formula  space group  case  method  result
Cu$_2$OSe  P$\bar{4}$m2  H at the O position, -1.6% biaxial strain in the (001) plane (indexed on the ordered cell), 12.5% H doping  DFT (PBE)  unit-cell edge length a 3.200 Å; lattice constant c 5.951 Å; avg. dopant–NN distance (4 neighbors) 1.790 Å; ΔV/V (per-atom volumes) -0.277 %
SnBiSbTe$_4$  R3m  -  rev-vdW-DF2  unit-cell edge length a 4.402 Å; lattice constant c 41.86 Å; calculated density 6.806 g/cm³; average nearest-neighbor distance 3.073 Å; average layer-to-layer distance 13.95 Å